Simulation summary

Crystal	Space group	System	Functional	Remark	Result
amorphous In-Ga-Zn-O (In:Ga:Zn = 1:1:2)	-	O atom (bonded to 1 In, 1 Ga and 1 Zn; 3.11 Å from the defect) at an O vacancy (charge 0; the missing O was bonded to 2 In and 2 Zn; nearest metals Zn at 1.7 Å, In at 2.2 Å, In at 2.6 Å, Zn at 3.0 Å and Ga at 3.1 Å)	LAK on r2SCAN geometries	such values missed their lab check; a learned potential made the glass	C_Q(¹⁷O) 3.74 MHz
rutile GeO2	-	Ge-site Al, under the most favourable growth conditions for the dopant, Δμ_Al = -6.67 eV and Δμ_Ge = -3.25 eV relative to the elemental phases	r2SCAN with HSE06 band edges	not checked against measurements	defect formation energy of the +1 charge state for EF at the valence band edge 2.56 eV; defect formation energy of the -1 charge state for EF at the valence band edge 2.29 eV; energy of defect formation with the Fermi level at the gap centre 0.41 eV
c-Si	-	complex of substitutional C and the C interstitial, charge state 0, spin state S = 1, symmetry close to D2d	PBEsol on HSE06 geometries	such values missed their lab check; not corrected for spin contamination	ZFS parameter D (spin-spin only) -256 MHz; absolute value of the rhombic ZFS parameter E (spin-spin part) 0.00 MHz
homonuclear pair of neutral silicon atoms in isolation	-	energies in the center-of-mass system, collision at zero impact parameter, lowest state found	scalar-relativistic ωB97M-V	not checked against measurements	minimum interatomic separation R_min in a collision at 1 eV 1.632 angstrom; minimum interatomic separation R_min in a collision at 3 eV 1.549 angstrom; minimum interatomic separation R_min in a collision at 10 eV 1.377 angstrom; minimum interatomic separation R_min in a collision at 30 eV 1.136 angstrom; minimum interatomic separation R_min in a collision at 100 eV 0.834 angstrom; minimum interatomic separation R_min in a collision at 300 eV 0.606 angstrom
Al3Zr	I4/mmm	Al-site Ru, Wyckoff position 4c (Al), D0_23 phase	PBEsol	not checked against measurements	defect formation energy relative to the lowest-energy Ru site at the Al-rich limit where a native defect becomes spontaneous 1.51 eV; defect formation energy relative to the lowest-energy Ru site at the Zr-rich limit where a native defect becomes spontaneous 0.00 eV; E_f − E_f,min for Ru sites at mid-range chemical potentials 0.00 eV
surface reaction MoF2(ads) + H(ads) → MoF(ads) + HF(ads) on Si-terminated hexagonal MoSi2(10-11)	-	-	RPBE//rev-vdW-DF2	this method puts whole depositions too far uphill	reaction energy with each species adsorbed separately 0.56 eV
fully dehydroxylated, siloxane-bridged α-quartz SiO2(0001) following uptake of 2.8 HBr/nm² on the clean surface	-	surface area of 1.44 nm² per cell	HSE06//r2SCAN+rVV10	a rebuilt layer, which a real surface needn't reach	change in vacuum level on surface modification, aligned to the potential in the slab interior -0.19 eV
the sublimation Ga2(C4H11N2)2(Me)4(s) → Ga2(C4H11N2)2(Me)4(g) (C4H11N2 has SMILES CC(C)(C)N[NH-])	-	molecular crystal, space group Pca21, 4 formula units per primitive cell, an ordered model of a disordered crystal	r2SCAN+rVV10//rev-vdW-DF2	the same calculation in rev-vdW-DF2 missed its lab check on differences between like compounds	ΔE_sub (static, no vibrations) 126.2 kJ/mol; subl. enthalpy (298 K, ΔE_static − 2RT approximation) 121.3 kJ/mol